Calculated properties

PW91 predicts that the (010) surface plane of PtNiGe2 in Pmn2_1, No. 31 (5.6 Å thick) has a work function of 4.55 eV. PBE+D3(BJ) gives CrMoO6 in Pm (remark: doubtful: the cell and its end members may not have kept one structure) a mixing enthalpy with respect to Ama2 CrO3 and Ama2 MoO3 of 5.675 meV atom⁻¹. DFT-PBEsol predicts that a neutral lanthanum self-interstitial (La_{i}) in hexagonal La2O3 (30-atom simulation cell, La-rich chemical potentials) has a formation energy of 4.74 eV. DFT-PBE gives a nitrogen substitutional on oxygen (N_{O}) (site 1 of 3) in Si2GeO6 in C2, No. 5 (dopant: N, 4.17%) a net spin magnetisation per cell of 1 Bohr magnetons and a largest on-site spin moment of 0.542 Bohr magnetons. DFT-PBE gives the (001) surface of HfTiSi4 in C2/m (21.7 Å film) a work function of 4.22 eV. DFT-PBEsol predicts that an iron substitutional on platinum (Fe_{Pt}) in Cs2PtI6 in Fm-3m, No. 225 (1 of 4 replaced) (remark: doubtful: the moment doesn't fit the electron count, so bands are partly filled on this k-mesh) has a net spin magnetisation per cell of 4.749 Bohr magnetons and a largest on-site spin moment of 3.465 Bohr magnetons. DFT-r2SCAN gives BiSbMnFeO6 in R3, No. 146 a largest on-site spin moment of 3.749 Bohr magnetons. HSE06@PBE gives a sheet of AlOCl in Pmmn (1 layer) an E_vac − E_VBM of 8.87 eV. HSE06@PBE predicts that a nitrogen substitutional on phosphorus (N_{P}) (site 4 of 6) in In3Ga2AlP6 in Cm, No. 8 (1 of 18 replaced) has a calculated largest E_g near the Fermi energy of 1.335 eV and a calculated HOMO-LUMO gap of 1.335 eV. SCAN predicts that a neutral copper-site vacancy (V_{Cu}) (site 1 of 3) in AuCuSn2 in R3, No. 146 (relative to the pure elements, supercell of 24 atoms) (remark: doubtful: it includes the strain energy of another functional's geometry) has a formation energy of 0.35 eV. revPBE predicts that the (11-20) surface plane of YLuO3 in P3m1, No. 156 (7.2 Å thick) has a calculated electronic band gap of 3.06 eV. DFT-PBEsol gives the (110) surface plane of WSiO4 in I4_1md, No. 109 (4.3 Å thick) a calculated direct gap E_g,dir of 0.634 eV. DFT-PBE predicts that a neutral S vacancy in rock-salt YS in Fm-3m (32-atom cell) has a density of states within about 0.4 eV of the Fermi energy of 0.487 states/eV per atom. PET-OMAD-S (machine-learned potential) predicts that TiMoN2 in P-6m2, No. 187 has a softest optical mode frequency at q = 0 (negative if unstable) of 204.5 cm-1. DFT-PBEsol gives the (110) surface plane of Ge (H-capped slab of thickness 12.1 Å) an E_vac − E_VBM of 4.30 eV. HSE06@PBE predicts that the (11-20) surface of NaYS2 in R-3m (5.9 Å film) has a calculated direct gap E_g,dir of 2.886 eV.